When an inhibitor layer of methanethiol (bound by MeSH + OH* → CH3S* + H2O) on amorphous Al2O3 with 7.2 OH per nm² (1.11 nm² cell, 0.9 molecules per nm²) is calculated with r2SCAN+rVV10 (remark: one patch of a glass that a learned potential made; the slab has a lower form), the mean surface-adsorbate S-Al bond length is 2.21 Å, the mean qB of the largest adsorbed fragment of each molecule is -0.81 e and the change in the cell's dipole moment from the uninhibited surface (positive if its positive end points outward) is -0.14 e Å.